ScTiSnN (space group P6_3mc, No. 186) by optB88-vdW → computed band gap 0.0 eV
Sc6Bi4SeS (space group C2/m) by SCAN → DOS within ~0.4 eV of E_F 0.439 states/eV per atom
GeNi3Si2 (space group P4mm, No. 99) by hybrid DFT (HSE06) → volume 13 A^3/atom
ordered Cd0.75Zn0.25Se (space group I-42m, No. 121) by r2SCAN+rVV10+SOC → volume 27 A^3/atom
Cu2ZnIn2Se5 (space group Cm, No. 8), on the lattice of Cu2CdIn2Se5 by DFT (r2SCAN) → minimum optical phonon frequency ω_min at the Γ point (imaginary modes negative) 44.06 1/cm
TiSiO4 (space group Pnc2) by rMS-RPBEl → volume 9 A^3/atom
Mg4HfAg (space group P4/mmm) by r2SCAN+rVV10 (remark: doubtful: it relaxed to a cell whose proportions differ from the given one's by over 8%) → DOS within ~0.2 eV of E_F 0.462 states/eV per atom
MgCdPd3Si (space group R3m, No. 160), -1.6% uniaxial strain along [1-100] by hybrid DFT (HSE06) → DOS within ~0.2 eV of E_F 0.141 states/eV per atom, strain energy 1.954 meV/atom, uniaxial stress (+ tensile, − compressive) -2.453 GPa